DFT results

non-crystalline InGaZnO4, O atom (bonded to 2 In and 1 Ga; to 2 In and 2 Ga without the defect; 3.30 Å from the defect) at an O vacancy holding one H (charge -1; as H on metal; the missing O was bonded to 1 Ga and 3 Zn; nearest metals Zn at 1.8 Å, Zn at 1.9 Å, Zn at 2.0 Å, Ga at 3.0 Å and In at 3.3 Å); r²SCAN (remark: such values missed their lab check; a learned potential made the glass; it may ionize in a larger cell; metals trap two of the electrons, and in HSE06 such forms are almost never as stable as charge +1); ¹⁷O quadrupole coupling C_Q (eQV_zz/h) 4.38 MHz; asymmetry ηQ of the quadrupole coupling tensor 0.78